When a Mn substitutional in diamond cubic Si (charge -2, spin 5/2, about Td symmetry, nucleus: Si with 4 Si at 2.35 to 2.36 Å, 7.71 Å from the atom with the most spin, mean of 12 alike) is calculated with DD-PBE0 on HSE06 geometries (remark: the isotropic part lacks core polarization), the ²⁹Si isotropic hf coupling (Axx + Ayy + Azz)/3 is -0.82 MHz and the ²⁹Si anisotropic HFCC A_aniso (A∥ = A_iso + 2A_aniso) is -0.15 MHz.